{"compound": "atomic F on bare alpha-Al2O3(1-102)", "system": "surface concentration 0.82E14 cm-2", "method": "r2SCAN+rVV10", "remark": "not checked against measurements; the gap nearly closes, so it's sensitive to the cell and method", "adsorption energy (negative if bound) [eV]": -2.92, "adsorption energy with respect to 1/2 F2(g) [eV]": -2.06}
{"compound": "(benzene)(1,3-cyclohexadiene)ruthenium adsorbed on amorphous SiO2 with 2.1 OSiMe3 and 2.1 OH per nm²", "system": "undissociated, 0.69 molecules/nm²", "method": "r2SCAN+rVV10", "remark": "not checked against measurements; one small patch, and a learned potential made the glass; the surface is metastable, as it has a lower form", "adsorption energy (negative if bound) [eV]": -0.78}
{"compound": "Ru(EtCp)2 adsorbed on amorphous HfO2 with 6.7 OH per nm²", "system": "coverage 0.84 per nm², intact", "method": "HSE06-D3//r2SCAN+rVV10", "remark": "not checked against measurements; one small patch, and a learned potential made the glass", "adsorption energy (negative if bound) [eV]": -1.64}
{"compound": "SiH4 at the mono-F-terminated Si(111) surface, one F per topmost Si", "system": "undissociated, 0.87 molecules/nm²", "method": "rev-vdW-DF2//r2SCAN+rVV10", "remark": "not checked against measurements; an idealized termination", "adsorption energy (negative if bound) [eV]": -0.13}